First-principles data

M08-SO run on In5GaAs3Sb3 (space group Pmm2), -0.75% biaxial strain in the (100) plane finished: calculated band gap = 0.82 eV
HSE run on Cu2Ga2SeTe3 (space group P1) finished: calculated band gap = 1.28 eV
TPSS run on ScGe3O6H3 (space group R3m) finished: calculated band gap = 2.05 eV
HSE run on Cd2SnSiAs4 (space group C2) finished: calculated band gap = 0.88 eV
HSE06+D3 run on face-centered cubic argon finished: calculated band gap = 10.20 eV; vs experiment: band gap = 14.2 eV (fcc)
r2SCAN+D3(BJ)+SOC run on Ba2Nb5O9 (space group P4/mmm) finished: calculated band gap = 0.00 eV
HSE run on Na6H2ClF3 (space group Cm) finished: calculated band gap = 4.73 eV
r2SCAN+D3(BJ) run on C6N6O3 (space group P21), at 2 GPa finished: calculated band gap = 2.76 eV
HSE run on SrMg2Sb2O8 (space group R-3), +2.25% biaxial strain in the (0001) plane finished: calculated band gap = 3.54 eV
MS-PBEl run on Nb6C (space group P-31m) finished: calculated band gap = 0.00 eV
TPSSh run on aluminum selenide (space group Pna21), -1.6% uniaxial strain along [100] finished: calculated band gap = 1.94 eV; vs experiment: unstrained Al2Se3 (defect wurtzite, P63mc): band gap = 3.1 eV (300 K)
MN12-SX run on AgCuBr6 (space group R-3) finished: calculated band gap = 0.00 eV
GGA-PBEsol run on zirconium germanate (space group P4/nbm), -1% biaxial strain in the (001) plane finished: calculated band gap = 3.61 eV
TPSS run on Zr2Hf2C3N (space group R-3m) finished: calculated band gap = 0.00 eV
LDA run on Au2TiF6 (space group P-31m) finished: calculated band gap = 0.66 eV
PBEsol+D3(BJ) run on C34H28N4 (space group C2/m), at 3 GPa finished: calculated band gap = 0.89 eV